Computed values

Cu3PaS4 (P-43m) | r2SCAN+rVV10 | formation energy per atom: -0.51 eV/atom